Simulation summary

Compound, Space group, System, Method, Result
orthorhombic CoCuGeSi, Pmc2_1, -2.4% uniaxial strain parallel to [010], DFT-PBEsol, longest center-to-vertex distance in the Ge coordination polyhedron 2.739 Å; mean lateral strain ε_lat 0.756 %
GeSiCSn, Cm, -0.75% biaxial strain in the (100) plane, DFT-PBE, longest center-to-vertex distance in the Ge coordination polyhedron 2.702 Å; lattice strain perpendicular to the (100) planes 0.387 %
monoclinic GePdPtSi, Pm, -1.2% uniaxial strain parallel to [001], DFT-r2SCAN, longest center-to-vertex distance in the Ge coordination polyhedron 2.931 Å; mean lateral strain ε_lat 0.414 %
MnP-type GeNi, -, under biaxial strain of +1.5% in the (001) plane, DFT-PBE, longest center-to-vertex distance in the Ge coordination polyhedron 2.518 Å; lattice strain perpendicular to the (001) planes -1.512 %
monoclinic GeO8Si2Sn, P2/m, under biaxial strain of -1.2% in the (001) plane, DFT-PBE, longest center-to-vertex distance in the Ge coordination polyhedron 1.948 Å; lattice strain perpendicular to the (001) planes 1.277 %
monoclinic GeN2OSi, P2_1, under biaxial strain of -0.75% in the (100) plane, DFT-PBE, longest center-to-vertex distance in the Ge coordination polyhedron 1.849 Å; lattice strain perpendicular to the (100) planes 0.448 %
orthorhombic Ge5Si, Imm2, under biaxial strain of -0.5% in the (001) plane, DFT-PBEsol, longest center-to-vertex distance in the Ge coordination polyhedron 2.457 Å; lattice strain perpendicular to the (001) planes 0.388 %
monoclinic Ge5Se7Sn2, C2/m, -2% uniaxial strain parallel to [001], DFT-PBEsol, longest center-to-vertex distance in the Ge coordination polyhedron 2.895 Å; mean lateral strain ε_lat 0.621 %
orthorhombic ordered GeTe0.5Se0.5, Pmc2_1, under biaxial strain of +2.4% in the (001) plane, rVV10, longest center-to-vertex distance in the Ge coordination polyhedron 2.842 Å; lattice strain perpendicular to the (001) planes -1.675 %
monoclinic Ge6SeTe5, Cm, under biaxial strain of -2% in the (001) plane, DFT-r2SCAN, longest center-to-vertex distance in the Ge coordination polyhedron 3.272 Å; lattice strain perpendicular to the (001) planes 1.961 %
Rb2GeSe3, C2/m, +1.5% biaxial strain in the (001) plane, DFT-PBEsol, longest center-to-vertex distance in the Ge coordination polyhedron 2.442 Å; lattice strain perpendicular to the (001) planes -0.893 %
orthorhombic GeSiTi, Fdd2, under biaxial strain of -0.8% in the (001) plane, DFT-PBEsol, longest center-to-vertex distance in the Ge coordination polyhedron 2.807 Å; lattice strain perpendicular to the (001) planes 0.179 %
monoclinic Ge2MoSi4W2, Cm, -1.5% uniaxial strain parallel to [010], DFT-PBEsol, longest center-to-vertex distance in the Ge coordination polyhedron 2.706 Å; mean lateral strain ε_lat 0.321 %
Ge4SSe2Te, Pm, +1.5% uniaxial strain along [010], rev-vdW-DF2, longest center-to-vertex distance in the Ge coordination polyhedron 2.793 Å; mean lateral strain ε_lat -0.624 %
monoclinic GeN8Si2Sn3, Pm, under biaxial strain of -0.75% in the (100) plane, DFT-r2SCAN, longest center-to-vertex distance in the Ge coordination polyhedron 1.878 Å; lattice strain perpendicular to the (100) planes 0.537 %
orthorhombic ordered Si0.5Ge0.25Sn0.25, Pmm2, under biaxial strain of -0.8% in the (001) plane, DFT-PBE, longest center-to-vertex distance in the Ge coordination polyhedron 2.623 Å; lattice strain perpendicular to the (001) planes 0.609 %